DFT results

[r²SCAN+rVV10] CrNbN₂ (space group P-6m2, no. 187), FM state: cell volume per atom = 9.6 A^3/atom